First-principles data

the transition state for the gas-phase protolysis reaction WO(OH)2Cl2 + H2O → WO(OH)3Cl + HCl (singlet pathway) was studied in ωB97X-D3(BJ), where its imaginary frequency magnitude equals 444 1/cm and its sum of Hirshfeld charges on the atoms of the first reactant equals -0.01 e.
the first-order saddle point in the aqueous H3O⁺ acid hydrolysis of the In-O bond of the InF2(H2O)-OIn(OH)2(H2O) cluster modelling In2O3 (3 further explicit waters, etchant at 1 mol/L, hydrolysis; at this point: In-O breaks) was studied in B3LYP-D4/C-PCM, where its imaginary frequency magnitude equals 80 1/cm.
Within B3LYP-D4/C-PCM, the transition state in the aqueous oxidation of the Ge-Si bond of GeH2(SiH3)-SiH3 (a cluster model of SiGe) by H2O2 with H3O⁺ (3 further explicit waters, etchant at 1 mol/L, its parts already together, one-step oxidation; at this point: Ge-O forms, Si-O forms, Ge-Si breaks, O-O breaks and 2 H transfers) is found to have an imaginary frequency magnitude of 435 1/cm.
Within ωB97X-D3(BJ), the transition state of the gas-phase protolysis Pt(CH3)3Cp + HBr → Pt(CH3)2CpBr + CH4 (step 1 of 2 along the singlet reaction coordinate) is found to have an imaginary frequency magnitude of 738 1/cm, a r_Pt–H (extra reactant–reactant bond) of 1.90 Å, a Mayer bond order of the extra platinum–hydrogen bond connecting the two reactant fragments of 0.16 and a sum of Hirshfeld charges on the atoms of the first reactant of 0.46 e.
Within ωB97X-D3(BJ), the transition state for the gas-phase silylation reaction IrCl3 + SiHCl3 → Ir(SiCl3)Cl2 + HCl (reaction path with spin multiplicity 3) is found to have an imaginary frequency magnitude of 691 1/cm, a r_Ir–H (extra reactant–reactant bond) of 1.62 Å, a Mayer bond order of the extra iridium–hydrogen bond connecting the two reactant fragments of 0.55, a sum of Hirshfeld charges on the atoms of the first reactant of -0.11 e and a sum of atomic spin populations over the first reactant of 1.96.
the transition state of the gas-phase ligand exchange NiH(tmeda)Cl + SiH4 → NiH2(tmeda) + SiH3Cl (singlet path; tmeda: tetramethylethylenediamine) was studied in ωB97X-D3(BJ), where its imaginary frequency magnitude equals 222 1/cm, its r_Ni–Si (extra reactant–reactant bond) equals 2.72 Å, its Mayer bond order of the extra nickel–silicon bond connecting the two reactant fragments equals 0.27 and its sum of Hirshfeld charges on the atoms of the first reactant equals 0.17 e.
Within ωB97X-D3(BJ), the transition state for the gas-phase protolysis reaction WH3Cl3 + H2 → WH4Cl2 + HCl (singlet pathway) is found to have an imaginary frequency magnitude of 604 1/cm, a r_W–H (extra reactant–reactant bond) of 2.00 Å, a Mayer bond order of the extra tungsten–hydrogen bond connecting the two reactant fragments of 0.19 and a sum of Hirshfeld charges on the atoms of the first reactant of -0.09 e.
Within ωB97X-D3(BJ), the transition state of the gas-phase oxygen transfer Pt(acac)2 + N2O → PtO(acac)2 + N2 (singlet path; acac: acetylacetonate) is found to have an imaginary frequency magnitude of 678 1/cm and a sum of Hirshfeld charges on the atoms of the first reactant of 0.25 e.
the transition state of the gas-phase protolysis Ni(CH2CHCH2)Cp + (CH3)3CNH2 → Ni((CH3)3CNH)Cp + CH3CHCH2 (triplet path) was studied in ωB97X-D3(BJ), where its imaginary frequency magnitude equals 1435 1/cm, its sum of Hirshfeld charges on the atoms of the first reactant equals 0.01 e and its sum of atomic spin populations over the first reactant equals 1.87.
the transition state of the gas-phase ligand exchange Pt(acac)2 + Al(CH3)2Cl → Pt(acac)Cl + Al(acac)(CH3)2 (singlet path, step 1 of 2; acac: acetylacetonate) was studied in ωB97X-D3(BJ), where its imaginary frequency magnitude equals 153 1/cm and its sum of Hirshfeld charges on the atoms of the first reactant equals 0.28 e.
Within ωB97X-D3(BJ), the SiHI2CH2CH3 + Zn(C2H5)2 → SiI2(CH2CH3)2 + ZnH(C2H5) TS (ligand exchange, gas phase) (singlet pathway) is found to have an imaginary frequency magnitude of 114 1/cm, a r_Si–Zn (extra reactant–reactant bond) of 2.51 Å, a Mayer bond order of the extra silicon–zinc bond connecting the two reactant fragments of 0.31 and a sum of Hirshfeld charges on the atoms of the first reactant of -0.20 e.